Calculated properties

Crystal  Symmetry  Theory  Remark  Result
La2MgSn  Fm-3m, no. 225  r2SCAN  -  reflectivity for light of wavelength 450 nm 59 %; reflectivity for light of wavelength 550 nm 52 %; reflectivity for light of wavelength 633 nm 53 %; reflectivity for light of wavelength 650 nm 53 %
TiNbWIr  F-43m, no. 216  r2SCAN  -  nearest-neighbour Nb–Ir distance 2.74 angstrom; nearest-neighbour Nb–W distance 2.74 angstrom; nearest-neighbour Ti–W distance 2.74 angstrom
Pr7Ni2Si5  Pnma, no. 62  r2SCAN  -  nearest-neighbour Ni–Si distance 2.37 angstrom; nearest-neighbour Pr–Ni distance 2.92 angstrom; nearest-neighbour Pr–Si distance 3.04 angstrom
TlCuPuSeS2  P21/m, no. 11  r2SCAN+rVV10  -  E_f -1.09 eV/atom
KSm(SO4)2·H2O  P21/c, no. 14  r2SCAN  -  E_f -2.03 eV/atom
Rb3Dy2ErO6  C2/m, no. 12  r2SCAN shifted to the HSE06 gap  4f levels left out  optical absorption edge at 1 μm⁻¹ (direct transitions only) 5.27 eV; calculated absorption onset energy minus bandgap 0.18 eV; optical absorption edge at 10 μm⁻¹ (direct transitions only) 5.57 eV; α at 589 nm (direct transitions only) 0.00 per μm; ideal PCE at 0.5 μm absorber thickness (direct transitions only) 0.0 %
LiCa2LaTe4  P2/m  r2SCAN+rVV10  -  mean Bader atomic volume of lithium 4.6 Å^3; mean Bader atomic volume of calcium 14.8 Å^3; mean Bader atomic volume of lanthanum 23.2 Å^3; mean Bader atomic volume of tellurium 49.6 Å^3
CsRhP2S7  C2, no. 5  r2SCAN+rVV10  -  band center ε_3p − E_VBM of occupied S states -2.93 eV
Ni3Cu3Zn  P63/m  r2SCAN  -  Ni 3d contribution to N(EF) in states per eV per Ni atom 0.83; Cu 3d contribution to N(EF) in states per eV per Cu atom 0.12; Zn 3d contribution to N(EF) in states per eV per Zn atom 0.009
Rb4YbI6  R-3c  r2SCAN+rVV10  -  bulk modulus B 13 GPa
Sc2AlGe2  P4/mbm  r2SCAN  -  small-sphere absorption in water over the 400–700 nm range 10 μm²/μm³; small-sphere absorption in water over the 700–1350 nm range 4.1 μm²/μm³
HfZrBiAs  P63mc  r2SCAN  -  nearest-neighbour Hf–As distance 2.66 angstrom; nearest-neighbour Zr–As distance 2.69 angstrom; nearest-neighbour Hf–Bi distance 3.01 angstrom
Cs2PuI2Cl4  C2/m, no. 12  r2SCAN+U  -  Cs 5p electron count per atom (filled states) 6.0; band center ε_5p − E_VBM of occupied Cs states -6.87 eV; Pu 6d electron count per atom (filled states) 2.3; Pu 5f electron count per atom (filled states) 4.9; band center ε_5f − E_VBM of occupied Pu states -1.82 eV; I 5p electron count per atom (filled states) 5.3
Sc4Rh7Ge6  Im-3m, no. 229  r2SCAN  -  Ge 4p electron count per atom (filled states) 2.9; centroid of the occupied Ge 4p PDOS (EF = 0) -3.46 eV
Fr3Rb2AuSb2  R-3m  r2SCAN + spin-orbit coupling  -  spin splitting of the valence band 0.00 meV; linear spin-splitting coefficient for holes 0.00 eV Å; conduction-band spin splitting 0.00 meV; conduction-band spin-splitting constant α 0.00 eV Å
Sr4La2Bi3O2  I4/mmm, no. 139  r2SCAN+rVV10  -  real part of the dielectric function at 633 nm 12; imaginary part of the relative permittivity at 633 nm 3.8
Pd3In2S2  R-3m, no. 166  r2SCAN  -  real part of the dielectric function at 633 nm 1.2; imaginary part of the relative permittivity at 633 nm 11
CaSnBi2  P4/mmm, no. 123  r2SCAN+rVV10  -  bulk modulus B 47 GPa
LaNi2GaAs  P4/nmm, no. 129  r2SCAN  -  imaginary dielectric function ε2 (interband only) at 0.5 eV 75; imaginary dielectric function ε2 (interband only) at 0.75 eV 36; imaginary dielectric function ε2 (interband only) at 1 eV 22; imaginary dielectric function ε2 (interband only) at 1.25 eV 15; imaginary dielectric function ε2 (interband only) at 1.5 eV 14; imaginary dielectric function ε2 (interband only) at 2 eV 12
Sc4PdPt2  R-3m, no. 166  r2SCAN  -  electronic density of states at the Fermi level N(EF) 0.51 per eV per atom
Cu14AlSi  Amm2, no. 38  r2SCAN  -  electronic density of states at the Fermi level N(EF) 0.32 per eV per atom
FeRhF6  R-3, no. 148  r2SCAN+U  -  width of the fully spin-polarized energy window below the VBM 0.01 eV; onset of opposite-spin states above the bottom of the conduction band 0.98 eV
Tl2PtBrCl3  Amm2, no. 38  r2SCAN+rVV10  -  nearest-neighbour Pt–Cl distance 2.31 angstrom; nearest-neighbour Pt–Br distance 2.44 angstrom; nearest-neighbour Tl–Cl distance 3.24 angstrom
Cs3YTa2O8  P-3m1  r2SCAN shifted to the HSE06 gap  -  optical absorption edge at 1 μm⁻¹ (direct transitions only) 6.27 eV; calculated absorption onset energy minus bandgap 0.24 eV; optical absorption edge at 10 μm⁻¹ (direct transitions only) 6.76 eV; α at 589 nm (direct transitions only) 0.00 per μm; ideal PCE at 0.5 μm absorber thickness (direct transitions only) 0.0 %